Calculated properties

Q: What does GGA-PBEsol give for vacancy-ordered double perovskite rubidium hexachlorostannate?
A: The formation energy is -1.57 eV per atom.
Measurements on it find a formation enthalpy of -1529 kJ/mol (single crystal, 298 K).

Q: What does r²SCAN give for a 2D slab of molybdenum zirconium titanium sulfide MoZrTiS6 (remark: doubtful: it includes the strain energy of another functional's geometry)?
A: The formation energy is -1.26 eV per atom.

Q: What does GGA-PBEsol give for C2Ge3Si7 [No. 8]?
A: The formation energy is 0.49 eV per atom.

Q: What does PBE+D3(BJ) give for the molybdenum telluride Mo4Te3 [No. 166]?
A: The formation energy is 0.34 eV per atom.

Task: estimate the PET-MAD-S 1.6 (machine-learned potential) result for GeSn2N4 [No. 11].
Answer: formation energy 0.11 eV per atom

Task: estimate the LDA result for GaAlNSb [No. 160].
Answer: formation energy -0.24 eV per atom

Q: What does GGA-PBEsol give for the titanium vanadium silicide TiVSi4 [No. 38]?
A: The formation energy is -0.52 eV per atom.

Task: estimate the LDA result for ScBN2 [No. 8] (remark: doubtful: it includes the strain energy of another functional's geometry).
Answer: formation energy -1.59 eV per atom

Q: What does GGA-PBEsol give for the molybdenum rhenium telluride Mo3ReTe8 [No. 25] (remark: doubtful: it includes the strain energy of another functional's geometry)?
A: The formation energy is -0.19 eV per atom.

Q: What does GGA-PBE give for the sodium hafnium molybdenum oxide Na2HfMoO6 [No. 146] (remark: doubtful: it includes the strain energy of another functional's geometry)?
A: The formation energy is -2.38 eV per atom.

Q: What does GGA-PBE give for GaH2F [No. 123]?
A: The formation energy is -0.67 eV per atom.

Task: estimate the PBE+D3(BJ) result for the titanium molybdenum sulfide TiMoS4 [No. 187].
Answer: formation energy -1.13 eV per atom

Task: estimate the PBEsol+D3 result for PbSi5C6 [No. 156] (remark: doubtful: it includes the strain energy of another functional's geometry).
Answer: formation energy 0.18 eV per atom

Q: What does GGA-PBE give for Hf5NbC2N4 [No. 164]?
A: The formation energy is -1.57 eV per atom.

Q: What does PET-OMat-S (machine-learned potential) give for MoGeSi [I4mm]?
A: The formation energy is -0.27 eV per atom.

Q: What does RPBE give for Ga2AlN3 [P3m1] (remark: doubtful: it includes the strain energy of another functional's geometry)?
A: The formation energy is -0.63 eV per atom.